* Ca$_2$Pt$_4$Ge$_3$As (P$\bar{4}$m2, no. 115): r2SCAN interband part of Im ε(ω) at a photon energy of 3 eV 6.3, interband part of Im ε(ω) at a photon energy of 5 eV 7.0
* CaIrIn$_3$Ga (Pmma, no. 51): r2SCAN interband part of Im ε(ω) at a photon energy of 3 eV 15, interband part of Im ε(ω) at a photon energy of 5 eV 7.2
* La8ZnIn2 (C2/m): r2SCAN interband part of Im ε(ω) at a photon energy of 3 eV 9.9, interband part of Im ε(ω) at a photon energy of 5 eV 4.6
* Ti$_3$ZnC$_2$ MAX phase: r2SCAN interband part of Im ε(ω) at a photon energy of 3 eV 16, interband part of Im ε(ω) at a photon energy of 5 eV 12
* V$_3$CP (Cmcm, no. 63): r2SCAN interband part of Im ε(ω) at a photon energy of 3 eV 13, interband part of Im ε(ω) at a photon energy of 5 eV 10
* La$_2$NiZn$_5$ (Cmcm, no. 63): r2SCAN interband part of Im ε(ω) at a photon energy of 3 eV 11, interband part of Im ε(ω) at a photon energy of 5 eV 6.6
* V$_2$CrCo$_3$Ga$_2$ (Pn$\bar{3}$m, no. 224): r2SCAN interband part of Im ε(ω) at a photon energy of 3 eV 24, interband part of Im ε(ω) at a photon energy of 5 eV 7.9
* CaAg2Ge (Cm): r2SCAN interband part of Im ε(ω) at a photon energy of 0.5 eV 49, interband part of Im ε(ω) at a photon energy of 0.75 eV 44, interband part of Im ε(ω) at a photon energy of 1 eV 33, interband part of Im ε(ω) at a photon energy of 1.25 eV 24, interband part of Im ε(ω) at a photon energy of 1.5 eV 25, interband part of Im ε(ω) at a photon energy of 2 eV 18